A phosphorus substitutional on oxygen (PO) (2-fold site) in NaBiHf2O6 in R3, no. 146 (1 in 18) was studied in PBEsol, where its net spin magnetic moment per cell equals 1 μB and its max. atomic spin moment ms equals 0.501 μB. Within PBEsol, a silicon substitutional on gallium (SiGa) (site 1 of 3) in MnGa in R-3m, no. 166 (1 in 13) (remark: doubtful) is found to have a net spin magnetic moment per cell of 12.06 μB. Within SOGGA11, the neutral zinc vacancy (VZn) in ordered Mg0.75Zn0.25O in P-43m, no. 215 (32-atom cell) is found to have a net spin magnetic moment per cell of 2 μB and a max. atomic spin moment ms of 0.305 μB. Within r²SCAN, a manganese substitutional on hafnium (MnHf) in cubic Hf3N4 (8.33% Mn) (remark: doubtful: the moment doesn't fit the electron count, so bands are partly filled on this k-mesh) is found to have a net spin magnetic moment per cell of 3.931 μB and a max. atomic spin moment ms of 3.650 μB. A phosphorus substitutional on sulfur (PS) (site 4 of 4) in RbIn5S8 in C2/m, no. 12 (1 in 16) was studied in r²SCAN, where its net spin magnetic moment per cell equals 1 μB and its max. atomic spin moment ms equals 0.416 μB. A neutral copper interstitial (Cu(i)) in NaAlPH in P63mc, no. 186 (72-atom cell) was studied in DD-r2SCANH (remark: doubtful), where its net spin magnetic moment per cell equals 1 μB. Within r²SCAN, neutral interstitial iodine (I(i)) in ordered In0.5Al0.5I2 in P21/m, no. 11 (24-atom cell) is found to have a net spin magnetic moment per cell of 1 μB and a max. atomic spin moment ms of 0.313 μB. A chromium substitutional on calcium (CrCa) (10-fold site) in Ca3SiO in Imma, no. 74 (16.7% Cr) was studied in SCAN+rVV10, where its net spin magnetic moment per cell equals 4.016 μB and its max. atomic spin moment ms equals 3.799 μB.